Computed values

BaY in P63/mmc, No. 194
functional: GGA-PBEsol
resistivity times mean free path, ρλ (along c): 21.90 10⁻¹⁶ Ω m²

YMoN3 in Ama2, No. 40
functional: MN15
calculated band gap: 3.74 eV